Calculated properties

Q: What does r2SCAN-D4//ωB97X-D3(BJ) give for the gas-phase dissociative ionization e⁻ + Co(CO)2(NO)(PMe3) → Co(CO)2(NO)⁺ + PMe3 + 2 e⁻ (remark: not checked against measurements)?
A: The thermochemical threshold energy at 0 K is 10.31 eV.

Q: What does rev-vdW-DF2 give for an ordered monolayer of the phosphonic acid C6H6F9O3P (R-PO(OH)2 → RPO3H* + ½ H2, R = 1H,1H,2H,2H-perfluorohexyl) on bare Al(111) substrate (2.9 molecules per nm², 1 per cell) (remark: this kind of calculation missed its lab check; such changes were mostly too negative; a thicker slab binds a little more weakly)?
A: The change in work function on coating is -0.39 eV.

Q: What does GGA-PBEsol give for the step running along the [1-12] direction on the (110) facet of Ir (Fm-3m, No. 225) (unreconstructed, one layer high, from the vicinal (7 5 -1) surface with terraces 6.6 Å wide, for the Ir atom with 6 neighbours within 3.25 Å)?
A: The outward displacement from the bulk site (normal to the vicinal surface) is -0.20 Å, the mean change in its bond lengths from the bulk is -3.8 % and the centre of its occupied d states (relative to the Fermi level) is -2.83 eV.

Task: estimate the RPBE on r2SCAN geometries result for yttrium at a substitutional site (Y_{W}) in W (Im-3m, No. 229) (remark: not checked against measurements).
Answer: solution energy (against bulk Y) 2.13 eV

Task: estimate the TASK on r2SCAN geometries result for GaP (space group F-43m) doped with 3.9×10²⁰ cm⁻³ O occupying 1.56% of the P sublattice (periodic array of neutral dopants, at the undoped r2SCAN lattice, no spin-orbit coupling) (remark: not checked against measurements).
Answer: calculated mean energy of the minority-spin impurity band in the gap (above the valence band edge) 1.86 eV, calculated bottom of the minority-spin impurity band in the gap (above the valence band edge) 1.45 eV, calculated top of the minority-spin impurity band in the gap (above the valence band edge) 1.99 eV, filling of the minority-spin impurity band in the gap 5 %, share on O of the minority-spin impurity band in the gap 8 % and share on O's neighbors of the minority-spin impurity band in the gap 37 %

Task: estimate the r²SCAN result for (111) cleavage through a layer of interstitial H in Rh (Fm-3m, No. 225) (8.0 H per nm² or 1 per 2 primitive cells of the plane, neutral cell, cut between atomic planes 2.19 Å apart, with H on the relaxed surface after cleaving).
Answer: work function (of the face with H) 5.25 eV

Task: estimate the r2SCAN+rVV10//rev-vdW-DF2 result for CH2 adsorbed on Si-terminated PtSi(011) (axes b < a < c) precovered with 3.8 CH3 per nm² (1.58 nm² cell) (remark: the same calculation in rev-vdW-DF2 missed its lab check on clean surfaces).
Answer: formation energy (against CH4(g) and H2(g)) 0.86 eV

Q: What does HSE06 on r2SCAN+rVV10 geometries give for NaCl-type AlN with 8.33% In and 8.33% Y substitution on the cation sublattice (stress-free, one quasi-random Al40In4Y4N48 cell) (remark: the same calculation in r2SCAN+rVV10 missed its lab check)?
A: The energy relative to the wurtzite phase is 405.0 meV per formula unit.

Task: estimate the r2SCAN with HSE06 band edges result for K on Al's site in MgAl2O4 spinel (Fd-3m) (remark: a further charge may be stable).
Answer: highest stable charge 0.00 e and lowest stable charge -2 e

Q: What does B3LYP-D4/C-PCM give for the aqueous cleavage of the Ga-O bond of Ga(OH)2(H2O)-OZn(OH)(H2O)2 (a cluster model of an oxide of In, Ga, Zn or Sn, such as IGZO or ITO) by H2O2 (keeping its O-O bond) (3 further explicit waters, etchant at 1 mol/L, a path on which the metal first binds the new group) (remark: this method missed its lab check; the metal has fewer neighbors than in many solids, so may react far more easily than its film; the metal may hold too few waters; ωB97M-V's barriers on metals are below measured ones; forms with a further bridge, which can be much lower, were left out)?
A: The Gibbs energy rise at 25 °C (between the two points that set ωB97M-V's barrier) is 51.3 kJ/mol.

Task: estimate the r2SCAN with HSE06 band edges result for Mn on Nb's site in ferroelectric LiNbO3 (R3c) (remark: this method missed its lab check).
Answer: highest stable charge 2 e and lowest stable charge -3 e

Task: estimate the HISS result for O_i near the Al₂O₃/Al₀.₂₅Ga₀.₇₅N(0001) interface (5.9 Å into the Al0.25Ga0.75N from interface 1, the Ga face, (0001), of Al0.25Ga0.75N against Al2O3, bonded to 1 Al + 3 Ga at charge +2, bonded to 1 Al + 2 Ga at charge -2) (remark: one site in one model; includes a wider rearrangement of the stack; the defect moves or rebonds away from this site; the same calculation in HSE06 missed its lab check).
Answer: effective correlation energy U (charge +1) 0.04 eV and effective correlation energy U (charge 0) 2.01 eV

Task: estimate the r2SCAN+rVV10 on rescaled PBEsol geometries result for the W solute atom at the (0001) surface of Ru (P6₃/mmc, No. 194) (unreconstructed, with the A step (close-packed, with a square microfacet), on the vicinal (01-19) surface with terraces 10.5 Å wide on average, between A and B steps in turn, one W per 8.1 Å of step, with W in place of a top-layer Ru atom at the step's foot).
Answer: magnetic moment of W 0.0 μB

Q: What does GGA-PBEsol give for Cl on Se's site next to O on Se's site in 2H-WSe2 (P63/mmc) (2H polytype, at the measured lattice, charge +1, C3v symmetry, local vibrational mode: the highest of 4)?
A: The harmonic wavenumber is 511 cm-1.

Task: estimate the PBE0-D3(BJ)/SMD//B3LYP-D4 result for the reaction of aqueous OH⁻ with Si(SiH₃)₃-Cl (a cluster model of Si after halogen etching) that breaks the Si-Cl bond (1 further explicit water, etchant at 1 mol/L, direct path with no adduct) (remark: this method missed its lab check; no saddle was found, so a constrained structure stands in for it; with so few waters the separated reactants lie too high, so the etchant seems too reactive).
Answer: Gibbs energy of the transition state relative to the separated reactants (Si-O forms, Si-Cl breaks and H transfer, 25 °C) 33.4 kJ/mol

Task: estimate the r2SCAN ΔSCF on r2SCAN+rVV10 geometries result for a surface Ta atom (bonded to H and 10 Ta, and to C of the adsorbate; level with the adsorbate-free surface's top heavy atom; one of 3 alike) beside reacted GaMe3 (split into CH3Ga (on Ta) and 2 × CH3 (on Ta)) on adsorbate-free Ta(110) (coverage 0.81 per nm²) (remark: its lab check passed, but had no case like this; other products may be lower).
Answer: core-level Ta 4f7/2 binding energy (from the Fermi level, calibrated to one measured line) 22.06 eV, core-level Ta 4f7/2 binding-energy shift (relative to the substrate's own line) 0.50 eV, initial-state part of the Ta 4f7/2 shift (relative to the substrate's own line) 0.59 eV and final-state (screening) part of the Ta 4f7/2 shift (relative to the substrate's own line) -0.09 eV